{"compound": "OH-terminated amorphous HfO₂ (6.7 OH nm⁻²)", "system": "surface Hf atom (bonded to 6 O, and to N of the adsorbate; 3.0 Å below the adsorbate-free surface's top heavy atom) beside the adsorbed product of the step O-Hf(NMe2)3* + H2O → O-Hf(NMe2)2(OH)* + HNMe2 (earlier: Hf(NMe2)4 binds at O-H and loses NMe2 as HNMe2), θ = 0.84 nm⁻²", "method": "r²SCAN on r²SCAN+rVV10 geometries", "remark": "one small patch, and a learned potential made the glass; the product may have lower forms", "ground-state partial charge on Hf from Bader analysis [e]": 2.66, "q_Bader(Hf) with the core hole (hole charge included) [e]": 2.79}